Calculated properties

Zr$_4$Rh$_7$Ge$_6$ (zirconium rhodium germanide) (Im$\bar{3}$m) by r²SCAN => unscreened Drude plasma energy 2.05 eV, energy of the lowest-lying plasmon 18.45 eV, solar energy absorption of an opaque layer 46 %, luminous transmittance T$_{lum}$ for a 10 nm thin film 16 %, mean ε2 over 800–2500 nm (interband only, no Drude term) 21
CeNiRu$_2$B$_2$ (cerium nickel ruthenium boride) (Cmmm) by r²SCAN => unscreened Drude plasma energy 3.39 eV, minimum unscreened ħω_p over polarizations 2.94 eV, energy of the lowest-lying plasmon 13.22 eV, solar energy absorption of an opaque layer 43 %, luminous transmittance T$_{lum}$ for a 10 nm thin film 18 %, spectral extent of optical hyperbolicity 0.00 eV
intermetallic MgAuZn$_4$ (Cmcm) by r²SCAN => unscreened Drude plasma energy 7.06 eV, minimum unscreened ħω_p over polarizations 6.52 eV, energy of the lowest-lying plasmon 11.75 eV, plasmonic quality factor −ε$_1$/ε$_2$ at 633 nm 1.1, solar energy absorption of an opaque layer 18 %, luminous transmittance T$_{lum}$ for a 10 nm thin film 17 %
ZrAs2 (Pnma) by r²SCAN => unscreened Drude plasma energy 1.84 eV, minimum unscreened ħω_p over polarizations 1.18 eV, energy of the lowest-lying plasmon 18.87 eV, solar energy absorption of an opaque layer 48 %, luminous transmittance T$_{lum}$ for a 10 nm thin film 19 %, spectral extent of optical hyperbolicity 0.00 eV
BaYAu$_2$Ge$_2$ (barium yttrium gold germanide) (P$\bar{3}$m1) by r²SCAN => unscreened Drude plasma energy 3.20 eV, energy of the lowest-lying plasmon 12.24 eV, solar energy absorption of an opaque layer 51 %, luminous transmittance T$_{lum}$ for a 10 nm thin film 31 %, spectral extent of optical hyperbolicity 0.00 eV, mean ε2 over 800–2500 nm (interband only, no Drude term) 20
intermetallic RaAl$_4$ (I4/mmm) by r²SCAN => unscreened Drude plasma energy 3.83 eV, minimum unscreened ħω_p over polarizations 2.05 eV, energy of the lowest-lying plasmon 11.35 eV, solar energy absorption of an opaque layer 40 %, luminous transmittance T$_{lum}$ for a 10 nm thin film 12 %, spectral extent of optical hyperbolicity 0.15 eV
CsBiN (cesium bismuth nitride) (C2/m) by r2SCAN+rVV10 => unscreened Drude plasma energy 1.34 eV, minimum unscreened ħω_p over polarizations 1.06 eV, energy of the lowest-lying plasmon 9.83 eV, solar energy absorption of an opaque layer 66 %, luminous transmittance T$_{lum}$ for a 10 nm thin film 53 %, spectral extent of optical hyperbolicity 0.00 eV
intermetallic TiNbAl (P6$_3$/mmc) by r²SCAN => unscreened Drude plasma energy 3.20 eV, minimum unscreened ħω_p over polarizations 2.88 eV, energy of the lowest-lying plasmon 6.87 eV, plasmonic quality factor −ε$_1$/ε$_2$ at 633 nm 0.01, solar energy absorption of an opaque layer 41 %, luminous transmittance T$_{lum}$ for a 10 nm thin film 21 %
intermetallic La$_2$Pd$_3$AlSn$_4$ (P$\bar{4}$m2) by r²SCAN => unscreened Drude plasma energy 4.01 eV, minimum unscreened ħω_p over polarizations 2.73 eV, energy of the lowest-lying plasmon 12.92 eV, solar energy absorption of an opaque layer 46 %, luminous transmittance T$_{lum}$ for a 10 nm thin film 26 %, spectral extent of optical hyperbolicity 0.00 eV
intermetallic Ti$_5$TaIr$_6$ (Immm) by r²SCAN => unscreened Drude plasma energy 3.65 eV, minimum unscreened ħω_p over polarizations 3.50 eV, energy of the lowest-lying plasmon 13.42 eV, solar energy absorption of an opaque layer 43 %, luminous transmittance T$_{lum}$ for a 10 nm thin film 13 %, spectral extent of optical hyperbolicity 0.00 eV
intermetallic Mg$_{12}$CuIn$_3$ (P4/mmm) by r²SCAN => unscreened Drude plasma energy 6.67 eV, minimum unscreened ħω_p over polarizations 6.04 eV, energy of the lowest-lying plasmon 11.48 eV, plasmonic quality factor −ε$_1$/ε$_2$ at 633 nm 2.2, solar energy absorption of an opaque layer 15 %, luminous transmittance T$_{lum}$ for a 10 nm thin film 21 %
hexagonal close-packed europium by r²SCAN => unscreened Drude plasma energy 1.66 eV, minimum unscreened ħω_p over polarizations 1.25 eV, energy of the lowest-lying plasmon 4.85 eV, above-plasmon transparency window width 0.00 eV, plasmonic quality factor −ε$_1$/ε$_2$ at 633 nm 0.12, solar energy absorption of an opaque layer 49 %
Ni$_4$GeSi (Pnma) by r²SCAN => unscreened Drude plasma energy 2.95 eV, minimum unscreened ħω_p over polarizations 2.71 eV, energy of the lowest-lying plasmon 19.33 eV, plasmonic quality factor −ε$_1$/ε$_2$ at 633 nm 0.04, solar energy absorption of an opaque layer 44 %, luminous transmittance T$_{lum}$ for a 10 nm thin film 22 %
intermetallic Ti$_2$RuPd (P4/mmm) by r²SCAN => unscreened Drude plasma energy 5.19 eV, minimum unscreened ħω_p over polarizations 5.12 eV, energy of the lowest-lying plasmon 10.94 eV, solar energy absorption of an opaque layer 44 %, luminous transmittance T$_{lum}$ for a 10 nm thin film 21 %, spectral extent of optical hyperbolicity 0.00 eV
intermetallic Ir$_3$Zn$_8$ (C2/m) by r²SCAN => unscreened Drude plasma energy 4.47 eV, minimum unscreened ħω_p over polarizations 3.95 eV, energy of the lowest-lying plasmon 15.39 eV, solar energy absorption of an opaque layer 47 %, luminous transmittance T$_{lum}$ for a 10 nm thin film 28 %, spectral extent of optical hyperbolicity 0.00 eV
intermetallic Sr$_2$RhAu$_3$Ga$_4$ (P$\bar{4}$m2) by r²SCAN => unscreened Drude plasma energy 4.42 eV, minimum unscreened ħω_p over polarizations 2.50 eV, energy of the lowest-lying plasmon 12.02 eV, plasmonic quality factor −ε$_1$/ε$_2$ at 633 nm 0.76, solar energy absorption of an opaque layer 33 %, luminous transmittance T$_{lum}$ for a 10 nm thin film 31 %
intermetallic Ni$_8$Zn (I4/mmm) by r²SCAN => unscreened Drude plasma energy 5.81 eV, energy of the lowest-lying plasmon 11.19 eV, plasmonic quality factor −ε$_1$/ε$_2$ at 633 nm 0.57, solar energy absorption of an opaque layer 28 %, luminous transmittance T$_{lum}$ for a 10 nm thin film 22 %, spectral extent of optical hyperbolicity 0.00 eV
intermetallic Ba$_2$Ag$_6$ZnGa (R$\bar{3}$m) by r²SCAN => unscreened Drude plasma energy 3.47 eV, minimum unscreened ħω_p over polarizations 3.26 eV, energy of the lowest-lying plasmon 8.84 eV, plasmonic quality factor −ε$_1$/ε$_2$ at 633 nm 0.72, solar energy absorption of an opaque layer 36 %, luminous transmittance T$_{lum}$ for a 10 nm thin film 37 %
Sr2Pt4In3Ge (P-4m2) by r²SCAN => unscreened Drude plasma energy 4.27 eV, minimum unscreened ħω_p over polarizations 2.80 eV, energy of the lowest-lying plasmon 11.12 eV, plasmonic quality factor −ε$_1$/ε$_2$ at 633 nm 0.74, solar energy absorption of an opaque layer 34 %, luminous transmittance T$_{lum}$ for a 10 nm thin film 36 %
VNbCAs (P6$_3$mc) by r²SCAN => unscreened Drude plasma energy 4.40 eV, minimum unscreened ħω_p over polarizations 4.07 eV, energy of the lowest-lying plasmon 21.14 eV, plasmonic quality factor −ε$_1$/ε$_2$ at 633 nm 0.02, solar energy absorption of an opaque layer 43 %, luminous transmittance T$_{lum}$ for a 10 nm thin film 24 %
RhLa$_4$Se$_2$S (P2/m) by r2SCAN+rVV10 => unscreened Drude plasma energy 2.54 eV, minimum unscreened ħω_p over polarizations 1.92 eV, energy of the lowest-lying plasmon 11.60 eV, solar energy absorption of an opaque layer 62 %, luminous transmittance T$_{lum}$ for a 10 nm thin film 57 %, spectral extent of optical hyperbolicity 0.00 eV
intermetallic Ni$_4$IrGa$_5$ (P4/mmm) by r²SCAN => unscreened Drude plasma energy 5.86 eV, minimum unscreened ħω_p over polarizations 5.57 eV, energy of the lowest-lying plasmon 18.88 eV, plasmonic quality factor −ε$_1$/ε$_2$ at 633 nm 0.10, solar energy absorption of an opaque layer 41 %, luminous transmittance T$_{lum}$ for a 10 nm thin film 36 %
intermetallic Ga$_2$Sn$_2$Bi (P4/mbm) by r2SCAN+rVV10 => unscreened Drude plasma energy 7.13 eV, minimum unscreened ħω_p over polarizations 6.36 eV, energy of the lowest-lying plasmon 13.55 eV, plasmonic quality factor −ε$_1$/ε$_2$ at 633 nm 1.8, solar energy absorption of an opaque layer 14 %, luminous transmittance T$_{lum}$ for a 10 nm thin film 12 %
intermetallic Ti$_4$GaSn (C2/m) by r²SCAN => unscreened Drude plasma energy 3.09 eV, minimum unscreened ħω_p over polarizations 1.75 eV, energy of the lowest-lying plasmon 16.68 eV, solar energy absorption of an opaque layer 45 %, luminous transmittance T$_{lum}$ for a 10 nm thin film 20 %, spectral extent of optical hyperbolicity 0.00 eV